Simulation summary

Q: What does PET-MAD-S 1.6 (machine-learned potential) give for ZrRh2Ga (#71)?
A: The average volume per atom is 16 Å³ per atom.

Task: estimate the PBEsol result for CsInTe (#156).
Answer: average volume per atom 43 Å³ per atom